- Mo [Im-3m], cleavage through a sheet of P on Mo sites in the (100) plane, 2.52 P per nm² or 1 per 4 primitive cells of the plane, neutral cell, cut between atomic planes 1.58 Å apart: r²SCAN (remark: r2SCAN probably overstates the clean faces' magnetism) decohesion energy without relaxation at a separation of 0.25 Å beyond the equilibrium interplanar spacing 0.442 J/m^2, decohesion energy without relaxation at a separation of 0.45 Å beyond the equilibrium interplanar spacing 1.132 J/m^2, decohesion energy without relaxation at a separation of 0.58 Å beyond the equilibrium interplanar spacing 1.635 J/m^2, decohesion energy without relaxation at a separation of 0.65 Å beyond the equilibrium interplanar spacing 1.907 J/m^2, decohesion energy without relaxation at a separation of 0.9 Å beyond the equilibrium interplanar spacing 2.835 J/m^2, decohesion energy without relaxation at a separation of 1.4 Å beyond the equilibrium interplanar spacing 4.324 J/m^2